SrLa2 (space group P-3m1, #164) by r2SCAN+D4 => formation energy 0.10 eV per atom
LaInZnSe3 (space group P21/m) by hybrid DFT (HSE06) => formation energy -1.25 eV per atom
CsSnF2Br (space group Cm) by DFT (PBEsol) => formation energy -2.10 eV per atom
strontium pyrotantalate (space group C2/m, #12) by DFT (r2SCAN) => formation energy -3.25 eV per atom
W4C3 (space group R-3m) by r2SCAN+rVV10 => formation energy 0.16 eV per atom
Pt4Ni (space group I4/m, #87) by hybrid DFT (HSE06) (remark: doubtful: it includes the strain energy of another functional's geometry) => formation energy -0.16 eV per atom
Rb3BAs2 (space group C2/c) by r2SCAN+D4+SOC (remark: doubtful: it includes the strain energy of another functional's geometry) => formation energy -0.48 eV per atom
CuAg6Pd5Sn4 (space group Fmm2, #42) by DFT (r2SCAN) => formation energy -0.18 eV per atom
VMoCu10 (space group C2/m, #12) by vdW-DF-C09 (remark: doubtful: it includes the strain energy of another functional's geometry) => formation energy 0.23 eV per atom
MgTe (space group P42/mnm) by DFT (PBEsol) => formation energy -0.79 eV per atom [observed: MgTe (wurtzite (B4), P63mc): formation enthalpy = -1.08 eV/atom (298 K)]
NbRuNiAl (space group F-43m, #216) by PET-OMat-S (machine-learned potential) => formation energy -0.42 eV per atom
Sr2BiF2 (space group I4/mmm, #139) by rev-vdW-DF2 (remark: doubtful: it includes the strain energy of another functional's geometry) => formation energy -2.82 eV per atom
ordered Hf0.5Ti0.5ZrSeO5 (space group Cm, #8) by SevenNet-l3i5 (machine-learned potential) (remark: doubtful: it includes the strain energy of another functional's geometry) => formation energy -2.09 eV per atom
V5Mo4Rh (space group P4/mmm) by MACE-MPA-0 (machine-learned potential) => formation energy -0.17 eV per atom
Ba4Mg5Y (space group P4/mmm) by DFT (r2SCAN) => formation energy -0.05 eV per atom
Au3Ag2BiIn2 (space group Fmmm) by DFT (PBEsol) => formation energy -0.04 eV per atom
Fe3CoB2 (space group Fmm2) by DFT (r2SCAN) => formation energy -0.24 eV per atom
HfV6Ge6 (space group P6/mmm, #191) by DFT (PBEsol) => formation energy -0.50 eV per atom
ordered Ba0.5Sr0.5PtPb3 (space group Amm2, #38) by DFT (r2SCAN) => formation energy -0.53 eV per atom
ZrAgAl (space group I4mm, #107) by DFT (r2SCAN) => formation energy -0.29 eV per atom
NbMoSi (space group P-62m, #189) by DFT (r2SCAN) => formation energy -0.59 eV per atom
Fe2Al (space group I4_1/amd, #141) by MACE-MPA-0 (machine-learned potential) => formation energy -0.20 eV per atom
Mg2PbMnO6 (space group R3, #146) by DFT (r2SCAN) (remark: doubtful: it includes the strain energy of another functional's geometry) => formation energy -2.06 eV per atom
UMoC2 (space group Pnma, #62) by SG4 (remark: doubtful: it includes the strain energy of another functional's geometry) => formation energy -0.36 eV per atom